- enargite-type Cu3PS4: HSE computed E_gap 2.25 eV
- LiCuIn4 in I422: r²SCAN density ρ 7.18 g/cm³, ΔE vs. competing phases 86 meV atom⁻¹, atomization energy per atom 2.60 eV atom⁻¹, D(E_F) 0.37 per eV per atom
- Y2Ir2Ge(001) in Immm: r²SCAN work function φ 2.38 eV
- SrSiF6 in R-3m: r²SCAN net magnetization 0.00 Bohr magnetons per atom
- γ-TiAl in P4/mmm: revTPSS V/N 15.9 Å^3/atom
- pyrochlore La2Hf2O7(110) in Fd-3m: r²SCAN electron affinity E_ea calculated with a semilocal XC functional 1.18 eV, semi-local DFT ionization potential (IP) 5.96 eV
- CaZn2N2 in P-3m1, V_N⁰ center: r²SCAN change in net magnetic moment per vacancy 0.00 Bohr magnetons
- YAl7N8 in Cm: HSE ΔH_f -1.40 eV atom⁻¹
- Sr2AlO3Br in P21/c: r2SCAN+U, at the ground state's structure predicted Ce³⁺ 5d level position below the host CBM 0.86 eV
- Ti3NbPb2C2 in P3m1: r2SCAN+rVV10 density ρ 8.97 g/cm³, ΔE vs. competing phases 19 meV atom⁻¹, atomization energy per atom 6.02 eV atom⁻¹, D(E_F) 0.58 per eV per atom
- HfGeTe4(010) in Cmc21: r2SCAN+rVV10 electron affinity E_ea calculated with a semilocal XC functional 4.24 eV, semi-local DFT ionization potential (IP) 4.60 eV
- Ni5S8 in F-43m: r2SCAN+rVV10 G-modulus 39 GPa, elastic modulus (E) 102 GPa